r²SCAN predicts that hexagonal SrLa₂Au₆ (P6/mmm, #191) has an elastic shear modulus of 15.0 GPa, an elastic modulus (E) of 42.2 GPa, a Poisson's ratio (μ) of 0.41, a volumetric mass density of 11.6 g cm⁻³, a bulk modulus of 68.3 GPa and an elastic anisotropy index Aᵁ of 2.4.
r²SCAN predicts that ErCd3 (Cmcm) has an elastic shear modulus of 29.8 GPa, an elastic modulus (E) of 77.6 GPa, a Poisson's ratio (μ) of 0.30, a volumetric mass density of 9.19 g cm⁻³, a bulk modulus of 64.9 GPa and an elastic anisotropy index Aᵁ of 0.89.
r²SCAN predicts that orthorhombic SrAg₂In₅ (Immm, #71) has an elastic shear modulus of 22.4 GPa, an elastic modulus (E) of 58.8 GPa, a Poisson's ratio (μ) of 0.31, a volumetric mass density of 7.24 g cm⁻³, a bulk modulus of 51.1 GPa and an elastic anisotropy index Aᵁ of 0.14.
r²SCAN gives orthorhombic Ca₂Cu₉Zn₃ (C222, #21) an absorption cross section per unit volume of a small sphere in water from 400 to 700 nm of 23 μm²/μm³ and an absorption cross section per unit volume of a small sphere in water from 700 to 1350 nm of 2.7 μm²/μm³.